formula; space group; theory; formation energy [eV/atom]; measured
monoclinic NbTi4N5; C2/m, monoclinic; r²SCAN; -1.78; -
orthorhombic Zn12Cd17Rh27V6Ge; Fmm2, orthorhombic; r²SCAN; -0.36; -
tetragonal CuS2; P-421m, tetragonal; r2SCAN+rVV10; -0.15; -
hexagonal AuV3C2; P63/mmc, hexagonal; r²SCAN; -0.48; -
tetragonal W4VGe; I4/mmm, tetragonal; r²SCAN; -0.05; -
WC-type TaC; -; r²SCAN; -0.26; TaC (Fm-3m): formation enthalpy = -144.1 kJ/mol (298 K)
orthorhombic Nb2LaO6; Pmma, orthorhombic; r²SCAN; -3.19; -
monoclinic Ni4B3; P21/c, monoclinic; r²SCAN; -0.28; Ni4B3 (orthorhombic, Pnma): formation enthalpy = -179.1 kJ/mol, or -0.2652 eV/atom (298 K)
orthorhombic AlCu9; Pbcm, orthorhombic; GGA-PBEsol; -0.02; -
tetragonal Sr2C; P42/mnm, tetragonal; r2SCAN+D3; 0.47; -
rhombohedral ordered CaSe0.5S0.5; R3m, rhombohedral; r2SCAN+rVV10; -2.38; -
tetragonal Cs5As3O10; P41212, tetragonal; r²SCAN; -1.78; -